Calculations on Mg$_4$SiGe$_3$P$_2$As$_6$ (space group P1) with r2SCAN yield a directional harmonic mean hole mass ⟨1/m$_h$*⟩⁻¹ of 0.251 m₀ and an alloy formation enthalpy from the C2 parent compounds Mg$_2$Si$_2$PAs$_3$ and Mg$_2$Ge$_2$PAs$_3$ of 0.394 meV per atom.

Calculations on a $\mathrm{Al_{V}}$ center (site 1 of 3) in TiV$_3$O$_8$ (space group P1) (1/9 substitution) with LDA (remark: doubtful: it includes the strain energy of another functional's geometry) yield an energy of substitution of -1.32 eV.

Calculations on a $\mathrm{Zn_{Li}}$ center in LiTlSSe (space group I2$_1$2$_1$2$_1$) (25% Zn doping) with MN15-L yield a theoretical ε(lowest unoccupied) − ε(highest occupied) of 0.000 eV.

With r2SCAN, we obtain for Y2Pd4ZnSi3 (space group P-4m2) an a-axis lattice constant of 4.157 Å and a cell parameter along the c axis of 10.02 Å.

Calculations on a (001) film of Ni4Au2Si7 (about 8 Å thick, with Pd for the outermost Ni) with TM yield a mean density of states in a window of roughly ±0.2 eV centred on E$_F$ of 0.404 states/eV per atom.

With HISS, we obtain for a neutral O vacancy (2-fold site) in K2MoO3S (space group C2/m) (28-atom cell) a theoretical largest gap near E$_F$ of 2.925 eV and a theoretical ε(lowest unoccupied) − ε(highest occupied) of 2.925 eV.

With HSE12s, we obtain for the (11-20) surface of Sr2CoCuP2 (space group P-6m2) (5.9 Å film) an electron affinity of 2.85 eV.

With PET-OMat-S (machine-learned potential), we obtain for a $\mathrm{V_{Br}}^{×}$ center in CaInClBr$_2$ (space group Cmcm) (pure-element reservoirs, 30-atom supercell) (remark: doubtful: it includes the strain energy of another functional's geometry) a formation energy of 3.60 eV.